Within PBEsol, a (110)-oriented surface of ordered Ga₀.₅Al₀.₅N in P4/mmm, no. 123 (10.4 Å thick film) is found to have a surface energy of 1.24 J/m2.